DFT results

IrPt on amorphous ZrO2
functional: r²SCAN
remark: a learned potential made the glass
work function of the parted electrode: 5.28 eV
unrelaxed work of separation: 1.66 J/m²

Sc deposited on a-HfSiO4
functional: r²SCAN
remark: a learned potential made the glass
work function of the parted electrode: 2.99 eV
unrelaxed work of separation: 3.91 J/m²

PtTa deposited on a-Al2O3
functional: r²SCAN
remark: a learned potential made the glass
work function of the parted electrode: 4.35 eV
unrelaxed work of separation: 2.45 J/m²

Au deposited on a-Al2O3
functional: r²SCAN
remark: a learned potential made the glass
work function of the parted electrode: 5.14 eV
unrelaxed work of separation: 0.398 J/m²

PtSn deposited on a-HfO2
functional: r²SCAN
remark: a learned potential made the glass
work function of the parted electrode: 4.34 eV
unrelaxed work of separation: 0.583 J/m²

BaLa deposited on a-HfO2
functional: r²SCAN
remark: a learned potential made the glass
work function of the parted electrode: 2.36 eV

BaSi deposited on a-HfO2
functional: r²SCAN
remark: a learned potential made the glass
work function of the parted electrode: 2.31 eV
unrelaxed work of separation: 2.00 J/m²

Pt3Sb deposited on a-Al2O3
functional: r²SCAN
remark: a learned potential made the glass
work function of the parted electrode: 4.70 eV
unrelaxed work of separation: 0.347 J/m²

PbPt deposited on a-Al2O3
functional: r²SCAN
remark: a learned potential made the glass
work function of the parted electrode: 3.84 eV
unrelaxed work of separation: 0.261 J/m²

Y3Au on amorphous HfO2
functional: r²SCAN
remark: a learned potential made the glass
work function of the parted electrode: 2.99 eV

CaIr deposited on a-HfO2
functional: r²SCAN
remark: a learned potential made the glass
work function of the parted electrode: 2.78 eV
unrelaxed work of separation: 2.85 J/m²

Sc3Ir deposited on a-ZrO2
functional: r²SCAN
remark: a learned potential made the glass
work function of the parted electrode: 3.23 eV
unrelaxed work of separation: 4.21 J/m²